First-principles data

1. NiCuAl3 (space group R3m): EAM (force field) (remark: doubtful: it relaxed to a cell whose proportions differ from the given one's by over 8%) volume 15 Å³/atom
2. LaYNi₂Ge₄ (space group Amm2): SevenNet-0 (machine-learned potential) volume 19 Å³/atom